r2SCAN with semicore states predicts that an O atom (bonded to 3 In and 1 Zn at 1.98 to 2.23 Å) in amorphous In-Ga-Zn oxide (In:Ga:Zn = 3:1:2) (defect-free, quenched sample 1) (remark: such values missed their lab check; a learned potential made the glass) has a ¹⁷O quadrupolar coupling constant C_Q of 2.21 MHz. PBEsol on r2SCAN+rVV10 geometries gives rutile TiO2 with 2 Al for Ti and 1 O vacancy in 16 formula units (lowest arrangement found, (100) film at -1% biaxial strain, space group Cm, the ideal rutile cell's axes) (remark: this method missed its lab check; the rutile cell can't hold a distortion that may lower it) a high-frequency dielectric constant along a of 6.25, a high-frequency dielectric constant along b of 6.12 and an ε^∞_cc of 7.64. HSE06 on r2SCAN geometries predicts that a Zn atom (neighbours O at 1.87, 1.99 and 2.07 Å; H at 1.72 Å; nearest metal Ga at 2.95 Å; 1.72 Å from the defect) at an O vacancy holding one H (charge 0; as H on metal; the missing O was bonded to 1 Ga and 2 Zn; nearest metals Ga at 1.7 Å, Zn at 2.1 Å, In at 2.6 Å, Zn at 3.0 Å and Zn at 3.4 Å) in InGaZnO4 in the amorphous phase (remark: a learned potential made the glass; this form is never the stable one in HSE06) has a s contribution to the local spin moment in the PAW sphere of 0.004 electrons, a n_p↑ − n_p↓ within the atomic PAW sphere of 0.005 electrons and a d contribution to the atomic spin moment inside the PAW sphere of 0.001 electrons. DD-r2SCAN predicts that C_i in zinc-blende SiGe (ordered compound, not a random alloy, M_tot(q = +1) = 1 μB, M_tot(q = 0) = 0 μB) (remark: such barriers missed their lab check, and real ones can be far lower) has a classical electron trapping barrier from configuration-coordinate potential energy curves, defect charge +1 before capture of 1.17 eV, a Marcus electron-capture barrier, q = +1 of 1.21 eV, a classical activation energy for hole capture at charge 0, from the CC diagram of 0.09 eV and a non-radiative hole-capture barrier by Marcus theory, starting from charge state 0 of 0.07 eV.